HSEsol predicts that AlZn2PdGd (Imm2) has a lowest optical phonon frequency at Γ (imaginary shown as negative) of 86.75 1/cm. MEAM (force field) gives Cu3Pt (Pm-3m) (ε = +3% along [110], all other strain components zero) a lowest optical phonon frequency at Γ (imaginary shown as negative) of 95.79 1/cm.